Simulation summary

Q: What does HISS give for dangling bond on a silicon atom with two Si and one O nearest neighbors, in the vicinity of the SiO₂/Si(001) interface (1.2 Å into the Si from interface 1, total charge 0, reaction: Si-H + HF → Si-F + H2) (remark: one path at one site in one model; not checked against measurements)?
A: The TS energy vs. isolated neutral passivated site + HF(g) is 1.24 eV, the final-state energy relative to the isolated neutral passivated site and gas-phase HF is -1.19 eV and the ΔE(∞), reactants and products each at infinite separation is -1.19 eV.

Q: What does LAK on r2SCAN geometries give for an O atom (bonded to 1 Ga and 2 Zn; 3.03 Å from the defect) at an O vacancy holding one H (charge -1; as H on metal; the missing O was bonded to 1 In and 2 Zn; nearest metals Zn at 1.2 Å, In at 1.9 Å, Zn at 2.1 Å, Ga at 3.1 Å and Zn at 3.7 Å) in a-InGaZnO₄ (low density, 5.53 g/cc) (remark: such values missed their lab check; a learned potential made the glass; metals trap two of the electrons, and in HSE06 such forms are almost never as stable as charge +1; includes a lasting rearrangement of the glass)?
A: The ¹⁷O QCC (C_Q) is 4.41 MHz.

Q: What does PBE0-D3(BJ) on r2SCAN+rVV10 geometries give for one HF molecule in amorphous Si4O5N2 (remark: not checked against measurements; a learned potential made the glass; for the intact gas, which may also react with the glass)?
A: The solution energy at the most stable site (relative to the free gas, negative if bound, median of 5 cells) is -0.48 eV.

Task: estimate the r2SCAN+rVV10 result for the reaction 1/2 N2(g) → N(surface) on initially bare Cu(111), after adsorbing 1.5 N per nm² (0.66 nm² cell) (remark: this method missed its lab check).
Answer: coverage-averaged reaction energy, 0 → this coverage 1.22 eV

Task: estimate the LAK on r2SCAN geometries result for a Zn atom (bonded to 5 O; 2.47 Å from the defect) at an O vacancy holding two H (charge +2; as one H on metal and a hydroxyl; the missing O was bonded to 2 In and 1 Ga; nearest metals Ga at 1.7 Å, In at 2.1 Å, Zn at 3.2 Å, In at 3.3 Å and Zn at 3.4 Å) in a-In–Ga–Zn–O with cation ratio In:Ga:Zn = 5:1:6 (remark: such values missed their lab check; a learned potential made the glass).
Answer: QCC C_Q for Zn-67 -22.2 MHz

Task: estimate the r2SCAN-D4/SMD//B3LYP-D4 result for Ga-P bond breaking by OH⁻(aq) in GaP modeled as a Ga(OH)₂(H₂O)-PH₂ cluster (1 further explicit water, etchant at 1 mol/L, an alternative to the lowest path found, hydrolysis) (remark: this method missed its lab check; the metal has fewer neighbors than in many solids, so may react far more easily than its film; the metal may hold too few waters; with so few waters the separated reactants lie too high, so the etchant seems too reactive; ωB97M-V's barriers on metals are below measured ones).
Answer: Gibbs energy of activation at 25 °C taken as the largest increase from the reactants or any preceding minimum 102.3 kJ/mol

Task: estimate the HSE06-D3//r2SCAN+rVV10 result for CH₄/Si₀.₅Ge₀.₅(100)-p(2×2), bare surface, buckled dimers (undissociated, 0.82 molecules/nm²) (remark: the same calculation in r2SCAN+rVV10 missed its lab check; one random arrangement of the alloy).
Answer: adsorption energy (negative if bound) -0.23 eV

Q: What does transition-state theory on ωB97M-V//r2SCAN+rVV10 give for the reaction N-H* + Si2H6 → N-SiH2(SiH3)* + H2 on amorphous Si₃N₄ film surface with NH₂ and NH site densities of 4.3 and 4.3 nm⁻², respectively (1.16 nm² surface unit cell, gas-phase pressure of 10 Pa) (remark: r2SCAN+rVV10 missed its lab check on sticking probabilities; a lower path may exist; its edge-sharing tetrahedra may be unusually reactive; one patch of a glass that a learned potential made; the slab has a lower form)?
A: The log10(r_net / s⁻¹) per site at 150 °C, competing reactions neglected is -11.8, the log10(r_net / s⁻¹) per site at 250 °C, competing reactions neglected is -9.6, the log10(r_net / s⁻¹) per site at 350 °C, competing reactions neglected is -8.0 and the log10(r_net / s⁻¹) per site at 450 °C, competing reactions neglected is -6.9.

Task: estimate the PBE0-D3(BJ)//ωB97X-D3(BJ) result for the dissociative attachment process e + TaOCl₃ → O + TaCl₃⁻ in the gas phase (remark: not checked against measurements; a ground state's spin is unsure).
Answer: thermochemical threshold E_th(0 K) 6.58 eV

Task: estimate the r2SCAN + spin-orbit coupling + a Boltzmann size-effect model result for D019 Al₃Y (grain-boundary-free, perfectly rough surfaces (p = 0), orientationally averaged) (remark: not checked against measurements; its bulk resistivity comes from a calculation that missed its lab check).
Answer: line resistivity at 295 K (5 nm CD, aspect ratio 1) 62.2 μΩ·cm, line resistivity at 295 K (10 nm CD, aspect ratio 1) 40.1 μΩ·cm, line resistivity at 295 K (20 nm CD, aspect ratio 1) 28.8 μΩ·cm and line resistivity at 295 K (50 nm CD, aspect ratio 1) 22.2 μΩ·cm

Task: estimate the r2SCAN ΔSCF on r2SCAN+rVV10 geometries result for an Al atom (in C2H6Al; bonded to 2 C, and to Cl of the surface) of reacted AlMe3 (split into C2H6AlCl (with Cl from the slab, with no bond to the surface) and CH3 (on Si)) on Cl-terminated Si(100)-(2×1) (one Cl per dimer atom) (adsorbate coverage of 0.85 per nm²) (remark: its lab check passed, but had no case like this; its calibration, in a metal, may not carry over; other products may be lower).
Answer: Al 2p3/2 core-level binding energy (CLBE, from the surface's pre-adsorption vacuum level, aligned to one measured peak) 79.32 eV

Task: estimate the optB88-vdW//rev-vdW-DF2 result for the reaction N2* → 2 N* on Si-terminated tetragonal MoSi2(112) precovered with 9.7 N per nm² (1.24 nm² cell) (remark: not checked against measurements; the surface itself rearranges; the layer rearranges into a lower form than its reference; the layer has a lower arrangement that the search missed; may include a further rebuilding of the surface).
Answer: surface reaction energy ΔE, each adsorbate in its own cell -0.98 eV

Task: estimate the HISS result for Co on Hf's site in HfZrO4 in Pc (net spin 2 μB at charge +1 and 3 μB at charge 0, in a metastable form at charge 0) (remark: the same atoms are lower as another defect; a lower electronic state was found; the host also self-traps holes; such barriers missed their lab check, and real ones can be far lower).
Answer: ΔE_b for h⁺ capture (Marcus), initial charge state 0 0.00 eV

Task: estimate the DFT-r2SCAN result for the B_Si–V_Si pair in CaF2-type nickel disilicide (at the energy minimum of the migration path) (remark: not checked against measurements).
Answer: lowest principal elastic dipole moment (positive sign: defect expands the lattice) -21.6 eV, middle principal value of the elastic dipole tensor P_ij (positive = expands the crystal) -20.7 eV and largest principal value of the elastic dipole tensor (positive for lattice expansion) -19.8 eV

Task: estimate the HSE06 on r2SCAN+rVV10 geometries result for wurtzite AlN with 12.5% Mg and 12.5% Hf on the cation sublattice (stress-free, single Al₃₆Mg₆Hf₆N₄₈ special quasirandom structure, lowest-barrier path found without constraints for polarization reversal in 48 formula units).
Answer: calculated band-gap energy (at the transition state) 3.7 eV

Task: estimate the LAK on r2SCAN geometries result for an H atom (neighbours Ga at 1.57 Å (which has 3 O); nearest O at 2.65 and 2.75 Å) at an O vacancy holding two H (charge 0; as two H on metals; the missing O was bonded to 3 Ga; nearest metals Ga at 1.6 Å, Ga at 2.2 Å, Ga at 3.1 Å, Zn at 3.2 Å and Ga at 3.3 Å) in amorphous Ga-Zn-O with Ga:Zn = 2:1 (remark: such values missed their lab check, which had only other elements; a learned potential made the glass).
Answer: ²H quadrupolar coupling constant (C_Q) 0.074 MHz and quadrupolar asymmetry parameter η_Q 0.09